DFT results

| formula | symmetry | method | V/N [Å³ per atom] |
|---|---|---|---|
| BaAl2Ge | Cmcm | r²SCAN | 25.1 |
| HfInPo | P-3m1, trigonal | r2SCAN+rVV10 | 29.6 |
| Pd5Ag2Si3 | Cmc2_1, orthorhombic | r²SCAN | 15.1 |
| K2MgSiO4 | C222_1, orthorhombic | r²SCAN | 15.0 |
| Cr2Ru3Al | P-3m1 | r²SCAN | 13.2 |
| SrIr5Ge3 | P4/nmm, tetragonal | r²SCAN | 16.6 |
| Rb2TlGaS4 | I-42m, tetragonal | r²SCAN | 27.0 |
| Ba2CuNbO6 | I4_1/amd, tetragonal | r²SCAN | 13.2 |